Q: What does r2SCAN with semicore states give for an In atom (bonded to 5 O at 2.08 to 2.24 Å) in non-crystalline In-Zn oxide of metal composition In:Zn = 5:1 (defect-free, quenched sample 5) (remark: such values missed their lab check, which had only other elements; a learned potential made the glass)?
A: The C_Q (e²qQ/h) of ¹¹⁵In is 225 MHz.

Q: What does LAK on r2SCAN geometries give for an In atom (bonded to 4 O at 2.06 to 2.11 Å) in amorphous InGaZnO_x (In/Ga/Zn molar ratio 3/1/1) (defect-free, quenched sample 8) (remark: such values missed their lab check, which had only other elements; a learned potential made the glass)?
A: The C_Q (e²qQ/h) of ¹¹⁵In is -108 MHz.

Q: What does HSE06 on r2SCAN geometries give for an In atom (bonded to 5 O; 3.53 Å from the defect) at an O vacancy holding two H (charge 0; as two H on metals; the missing O was bonded to 4 In; nearest metals In at 2.2 Å, In at 2.2 Å, In at 2.2 Å, In at 2.4 Å and In at 3.7 Å) in amorphous In-Ga oxide (In:Ga = 3:1) (remark: such values missed their lab check, which had only other elements; a learned potential made the glass)?
A: The C_Q (e²qQ/h) of ¹¹⁵In is 314 MHz.

Task: estimate the LAK on r2SCAN geometries result for an In atom (bonded to 5 O at 2.05 to 2.24 Å) in non-crystalline In-Zn oxide of metal composition In:Zn = 1:3 (defect-free, quenched sample 6) (remark: such values missed their lab check, which had only other elements; a learned potential made the glass; the sign means little, as η is near 1).
Answer: C_Q (e²qQ/h) of ¹¹⁵In 117 MHz